PET-OMat-S (machine-learned potential) gives CuCo2Al3 [P4/mmm] a formation energy of -0.48 eV per atom.